DFT-r2SCAN gives tetragonal TiSi3O8 (P-4m2, No. 115) (uniaxially strained by -1% along [001]) a mean lateral strain ε_lat of 0.426 %.